Computed values

In10Ge2O19 in #36
functional: HSE06 hybrid DFT
calculated smallest direct band-gap energy E_g,dir: 2.41 eV
bandgap calculated with spin–orbit coupling (SOC): 2.41 eV
crystal density: 5.52 g/cm3
energy above the convex hull of competing phases: 123 meV per atom

ordered SrZr0.75Ti0.25O3 in #2
functional: r2SCAN meta-GGA
self-trapped electron level depth: 1.01 eV
electron self-trapping energy: 0.29 eV
small electron polaron binding energy on a metal or metalloid site: 0.29 eV

CaTiO3 in #148
functional: r2SCAN meta-GGA
crystal density: 3.74 g/cm3
energy above the convex hull of competing phases: 48 meV per atom
cohesive energy: 6.45 eV atom⁻¹
measured: CaTiO3 (Pnma): density 4.1 g/cm³ (293 K)

ordered In0.25Al0.75P in #215, vanadium substituting for In
functional: the study of a defect (r²SCAN, against HSE06's band edges)
energy of formation of the defect with the Fermi energy at the gap centre, in the growth limit that favours it: 1.52 eV